crystal	symmetry	case	functional	remark	result	experiment
Cr4Zr4Si7 (chromium zirconium silicide)	#139	-	PBE	-	volume per atom 15 Å3/atom	-
ZrSSe	P3m1	+2.4% uniaxial strain along [11-20], other dimensions held	PBE+D3(BJ)	without LO-TO splitting	maximum zone-center phonon frequency (no LO-TO splitting) 301 cm⁻¹	-
Mg5HgSe2Te4	#156	-	PET-MAD-S 1.6 (machine-learned potential)	-	volume per atom 31 Å3/atom	-
stannic sulfide (SnS2)	#122	-	PBE+D3(BJ)	-	bulk modulus 20 GPa	SnS2 (berndtite, P-3m1): bulk modulus = 29 GPa (single crystal, isothermal, linear P-V fit to 5 GPa, static compression)
LaRuSi	P4/nmm	-	PBE	without LO-TO splitting	maximum zone-center phonon frequency (no LO-TO splitting) 347 cm⁻¹	-
tungsten triselenide (WSe3)	#191	-	GFN1-xTB (tight binding)	-	near-Fermi-level density of states (DOS, window half-width ≈ 0.4 eV) 0.519 states/eV per atom	-
InGa3Se3S	#156	P = 4 GPa	PBE+D3(BJ)	-	ΔV/V -9.159 %	-
Fe-Co-Pt compound Fe2Co3Pt3	#99	-	PET-OMat-S (machine-learned potential)	-	elastic modulus C44 121.7 GPa	-
YScAl2N4 (yttrium scandium aluminum nitride)	#25	-1.5% [100] uniaxial strain	r2SCAN+rVV10	-	electron effective mass 0.36 m0	-
monoclinic zirconium(IV) oxide	-	+0.75% [010] uniaxial strain	PBEsol	doubtful	hole effective mass mh* harmonically averaged over directions 3.024 m0	-
PbBi2TiO6 (lead bismuth titanium oxide)	#146	+2% biaxial strain parallel to (0001), zero out-of-plane strain	PBEsol	-	total (electronic + ionic) dielectric constant 51	-
hexagonal-diamond Ge	P63/mmc	-1% uniaxial strain along [11-20]	Tersoff (force field)	-	elastic strain energy 1.016 meV atom⁻¹; uniaxial stress (tension positive) -1.436 GPa	-
InGaSe3	Cm	-	PET-MAD-S 1.6 (machine-learned potential)	doubtful: it relaxed to a cell whose proportions differ from the given one's by over 8%; without LO-TO splitting	maximum zone-center phonon frequency (no LO-TO splitting) 262 cm⁻¹	-
Bi5SbS9	-	sheet, +2% biaxial strain in its plane	HSE03	-	electron affinity χ 5.4 eV	-
3C-carborundum	-	+3% biaxial strain parallel to (111), zero out-of-plane strain	HSE06	-	calculated direct band gap 5.475 eV	unstrained SiC (cubic, F-43m): smallest direct gap = 6.0 eV (300 K)
MgCd5S6	P3m1	-	PBEsol	-	volume per atom 24 Å3/atom	-